DFT results

Crystal & Case & Functional & Remark & Fermi level above the 4H-SiC VBM at which charge states 0 and -1 have equal formation energy [eV] & Fermi level above the 4H-SiC VBM at which charge states -1 and -2 have equal formation energy [eV] \\
\hline
a C vacancy near the interface of SiO2 on the polar faces of 4H-SiC & 0.6 Å into the 4H-SiC from interface 2, the C face, (000-1), of 4H-SiC against SiO2, at a site bonded to 4 Si & TASK & one site in one model; the same calculation in HSE06 missed its lab check & 2.76 & 2.85 \\